* RbNbSe2 in R3m: DD-r2SCANH with spin-orbit coupling DD-r2SCANH minimum direct gap minus fundamental gap 0.19 eV
* Zn2Sb(BO3)3 in P-3c1: DD-r2SCANH with spin-orbit coupling DD-r2SCANH minimum direct gap minus fundamental gap 0.53 eV
* BeSiP2 in Pna21: DD-r2SCANH DD-r2SCANH minimum direct gap minus fundamental gap 0.19 eV
* PbSc2Se4 in Pnma: DD-r2SCANH with spin-orbit coupling DD-r2SCANH minimum direct gap minus fundamental gap 0.33 eV
* LiZnSiPN4 in I-4: DD-r2SCANH with spin-orbit coupling DD-r2SCANH minimum direct gap minus fundamental gap 0.60 eV
* ordered MgTe0.2Se0.6S0.2 in P1: DD-r2SCANH with spin-orbit coupling DD-r2SCANH minimum direct gap minus fundamental gap 0.00 eV
* molybdenum sulfoselenide in P3m1: DD-r2SCANH with spin-orbit coupling DD-r2SCANH minimum direct gap minus fundamental gap 0.66 eV
* YAg3Te3 in R-3: DD-r2SCANH with spin-orbit coupling DD-r2SCANH minimum direct gap minus fundamental gap 0.00 eV
* lithium metaantimonate in Pnna: DD-r2SCANH with spin-orbit coupling DD-r2SCANH minimum direct gap minus fundamental gap 0.00 eV
* Cd3Sn2TeI4Br4 in P-3m1: DD-r2SCANH with spin-orbit coupling DD-r2SCANH minimum direct gap minus fundamental gap 0.00 eV
* BaBiInWO6 in P21/m: DD-r2SCANH with spin-orbit coupling DD-r2SCANH minimum direct gap minus fundamental gap 0.25 eV
* InAl(PO4)2 in C2/m: DD-r2SCANH with spin-orbit coupling DD-r2SCANH minimum direct gap minus fundamental gap 0.26 eV
* Si7C7H9 in Cm: DD-r2SCANH DD-r2SCANH minimum direct gap minus fundamental gap 0.00 eV
* KNbO2 in P63/mmc: DD-r2SCANH with spin-orbit coupling DD-r2SCANH minimum direct gap minus fundamental gap 0.34 eV
* LiSr2AlAs2Se in P2/m: DD-r2SCANH with spin-orbit coupling DD-r2SCANH minimum direct gap minus fundamental gap 0.00 eV
* Lu16O23 in P1: DD-r2SCANH with spin-orbit coupling DD-r2SCANH minimum direct gap minus fundamental gap 0.06 eV
* Mo2Sb2O11 in R32: DD-r2SCANH with spin-orbit coupling DD-r2SCANH minimum direct gap minus fundamental gap 0.05 eV
* BaYAgSe3 in Cmcm: DD-r2SCANH with spin-orbit coupling DD-r2SCANH minimum direct gap minus fundamental gap 0.31 eV
* CsCuWTe4 in I-4: DD-r2SCANH with spin-orbit coupling DD-r2SCANH minimum direct gap minus fundamental gap 0.40 eV
* ordered Cs0.25K0.25Na0.5Li3SiO4 in I4/m: DD-r2SCANH with spin-orbit coupling DD-r2SCANH minimum direct gap minus fundamental gap 0.07 eV
* GaPaSe4 in C2/m: DD-r2SCANH with spin-orbit coupling DD-r2SCANH minimum direct gap minus fundamental gap 0.01 eV
* RbGaH3 in P-1: DD-r2SCANH with spin-orbit coupling DD-r2SCANH minimum direct gap minus fundamental gap 0.11 eV
* Li2BeNb2O5 in R3m: DD-r2SCANH with spin-orbit coupling DD-r2SCANH minimum direct gap minus fundamental gap 0.00 eV
* Ag2Al2TeS3 in C2: DD-r2SCANH with spin-orbit coupling DD-r2SCANH minimum direct gap minus fundamental gap 0.06 eV